Calculated properties

formula & symmetry & functional & elastic constant C33 [GPa] & elastic constant C44 [GPa] & Poisson's ratio (Hill average) & longitudinal speed of sound in a polycrystal [km/s] & transverse speed of sound in a polycrystal [km/s] & elastic Debye temperature [K] \\
\hline
tetragonal AgRu7 & P4/mmm & HSE12 & 395.1 & 154.1 & 0.260 & 6.296 & 3.588 & 495.9 \\